Calculated properties

compound & case & method & remark & infrared intensity (per cell, field normal to the surface) [km/mol] \\
\hline
clean 2×1-reconstructed Si(001) surface & band of the symmetric C-H stretch of CH3 bonded to Si (one mode per cell) at the reacting site after the step SiH3CH3(g) → SiH2CH3* + H* (at neighbouring atoms of two dimers in one row (bare Ge and bare Ge)), A_cell = 2.4 nm² & r2SCAN+rVV10 & not checked against measurements; the product may have lower forms & 0.2 \\
(0001) surface of β-Si3N4 bearing 6.0 NH2 and 6.0 NH per square nanometer & band of the Si-N stretch of NH2 bonded to Si (3 modes per cell) at the reacting site before the step N-H* + Si(nPr)Cl3 → N-Si(nPr)Cl2* + HCl, A_cell = 1.5 nm² & r2SCAN+rVV10 & not checked against measurements & 65 \\
hydroxylated α-cristobalite SiO2(101) (single silanols, 4.9 OH/nm²) & band of the wag of CH2 bonded to C and Ru (mixed with the bend of OH bonded to Si; the lower in wavenumber of 2 such; one mode per cell) at the reacting site after the step O-H* + Ru(EtCp)(dmpd) → O-Ru(dmpd)* + EtCpH (dmpd = 2,4-dimethylpentadienyl), A_cell = 1.6 nm² & rev-vdW-DF2 & not checked against measurements; the product may have lower forms & 0.0 \\
O/W(110) (2×1), 0.5 ML in threefold hollow sites & band of the W-O stretch of O bonded to Hf and three W (the 2nd highest in wavenumber of 3 such; one mode per cell) at the reacting site after the step HfCl4 → HfCl3* + Cl*, A_cell = 1.1 nm² & rev-vdW-DF2 & not checked against measurements; the product may have lower forms & 1.1 \\
a-InGaZnO4 surface at a coverage of 6.9 OH/nm² & band of the C-H stretch of CH bonded to two C and O (one mode per cell) at the reacting site before the step O-AlMe(OiPr)* + H2O → O-Al(OH)(OiPr)* + CH4 (earlier: AlMe2(OiPr) monomer binds at O-H and loses Me as CH4), A_cell = 1.2 nm² & DFT-PBEsol & not checked against measurements; one small patch, and a learned potential made the glass & 8.1 \\
(10-10) surface of GaN with one NH2 group bonded to each outermost gallium and one hydrogen atom to each outermost nitrogen & band of the twist of NH2 bonded to Ga and Hf (mixed with the rock of NH2 bonded to Ga; one mode per cell) at the reacting site after the step N-H* + HfCl4 → N-HfCl3* + HCl, A_cell = 1.0 nm² & rev-vdW-DF2 & not checked against measurements; the product may have lower forms & 5.6 \\
clean Mo(110) & band of the antisymmetric W-F stretch of F bonded to Mo and W (2 modes per cell) at the reacting site before the step WF5* → WF4* + F* (earlier: WF6 dissociates at its bond to F), A_cell = 1.1 nm² & DFT-PBEsol & not checked against measurements & 0.2 \\
bare Ir(111) & band of the antisymmetric N-C stretch of CH3 bonded to N (mixed with the rock of CH3 bonded to N; the lower in wavenumber of 2 such; 3 modes per cell) at the reacting site after the step Hf(NMe2)4 → Hf(NMe2)3* + NMe2*, 1.0 nm² cell & rev-vdW-DF2 & not checked against measurements; the product may have lower forms & 0.2 \\